compound  system  method  remark  result
layer-ordered wurtzite AlN with In on 8.33% of cation sites, all in every second (0001) cation layer  mechanically free, Al44In4N48 cell, lowest of the unconstrained pathways found for reversing the polarization of 48 formula units  HSE06 on r2SCAN+rVV10 geometries  not checked against measurements  activation barrier for ferroelectric switching 91.4 meV per formula unit
polar orthorhombic (Pca21) Hf0.5Zr0.5O2 with Y on 12.5% of the cation sites and compensating vacancies on 3.12% of the O sites  fully relaxed, one Hf14Zr14Y4O62 SQS, lowest unconstrained polarization switching pathway found for 32 f.u.  LDA  not checked against measurements  activation barrier for ferroelectric switching 67.9 meV per formula unit
polar orthorhombic (Pca21) HfO2 with La on 6.25% of the cation sites and Mo on 3.12% of the cation sites  stress-free, one quasi-random Hf29La2MoO64 cell, uniform polarization reversal with oxygen crossing the cation planes, through Pbcm  PBEsol  not checked against measurements  activation barrier for ferroelectric switching 150.5 meV per formula unit; end-point energy difference of the switching path (final minus initial) at fixed dopant arrangement 4.0 meV per formula unit; ferroelectric polarization Ps along c, half of the total reversal 2P_s 68.2 μC/cm2
polar Pca2₁ phase of HfO2 with 6.25 cat.% Sc and F on 3.12% of anion sites  zero stress, single Hf30Sc2O62F2 SQS, homogeneous polarization switching via Pbcm, O ions crossing the cation planes  r2SCAN  not checked against measurements  activation barrier for ferroelectric switching 170.4 meV per formula unit; end-point energy difference of the switching path (final minus initial) at fixed dopant arrangement 0.0 meV per formula unit; ferroelectric polarization Ps along c, half of the total reversal 2P_s 67.5 μC/cm2
polar orthorhombic (Pca21) HfO2 with Al on 18.8% of the cation sites and compensating vacancies on 4.69% of the O sites  stress-free, one quasi-random Hf26Al6O61 cell, lowest unconstrained path found for polarization reversal in 32 formula units  HSE06 on r2SCAN+rVV10 geometries  not checked against measurements; the polar phase is strongly distorted  activation barrier for ferroelectric switching 1.3 meV per formula unit
wurtzite GaN alloyed with Y at 16.7% of the cation sites  (0001) film, +2% biaxial strain, one Ga40Y8N48 SQS, lowest-barrier unconstrained switching path found, 48 f.u.  PBEsol  not checked against measurements  activation barrier for ferroelectric switching 76.6 meV per formula unit
polar orthorhombic (Pca21) ZrO2 with Ca on 3.12% of the cation sites and compensating vacancies on 1.56% of the O sites  (111) thin film, in-plane biaxial strain -1%, one Zr31CaO63 quasirandom supercell, homogeneous ferroelectric switching along the Pbcm path in which O²⁻ penetrates the cation planes  HSE06 on r2SCAN+rVV10 geometries  not checked against measurements  activation barrier for ferroelectric switching 158.7 meV per formula unit
polar orthorhombic (Pca21) ZrO2 with Al on 6.25% of the cation sites and compensating vacancies on 1.56% of the O sites  stress-free cell, one SQS of composition Zr30Al2O63, uniform +P to -P reversal, polar ↔ spacer layers  r2SCAN  not checked against measurements  activation barrier for ferroelectric switching 24.7 meV per formula unit; end-point energy difference of the switching path (final minus initial) at fixed dopant arrangement 21.4 meV per formula unit; ferroelectric polarization Ps along c, half of the total reversal 2P_s 36.8 μC/cm2